Computed values

Within r2SCAN+D3(BJ)-ATM, K3Sc3Se2STe3 (Cm) (remark: doubtful: it includes the strain energy of another functional's geometry) is found to have an energy of mixing from KScSeTe and KScSTe in the R3m structure of 0.785 meV/atom.